the intermediate in the aqueous cleavage of the Ge-O bond of Ge(GeH3)2(OH)-OGeH3 (a cluster model of germanium's native oxide) by HF2⁻ (3 further explicit waters, etchant at 1 mol/L, associative path; at this point: adduct) was studied in ωB97M-V/SMD//B3LYP-D4, where its Ge-O Wiberg bond order (bond to the leaving group) equals 0.44, its intrinsic atomic orbital charge on the central Ge equals 0.92 e, its intrinsic atomic orbital charge on the leaving O equals -0.82 e and its Ge-F Wiberg bond order (new bond) equals 0.31.

Within ωB97M-V/SMD//B3LYP-D4, the fifth transition state in the aqueous cleavage of the Ge-O bond of Ge(OH)F2-OSiH3 (a cluster model of SiGe's oxide) by OH⁻ (3 further explicit waters, etchant at 1 mol/L, associative path; at this point: Ge-O breaks) is found to have a Ge-O Wiberg bond order (bond to the leaving group) of 0.09, an intrinsic atomic orbital charge on the central Ge of 1.78 e and an intrinsic atomic orbital charge on the leaving O of -0.90 e.